LuGdRbCsO4 in Pmma by hybrid DFT (HSE06) → calculated E_g^dir 4.27 eV, calculated band gap with SOC 4.19 eV
Al2Ga2MgO7(1 0 0) surface in P21/m by DFT (r2SCAN) → ionization potential (IP) 7.38 eV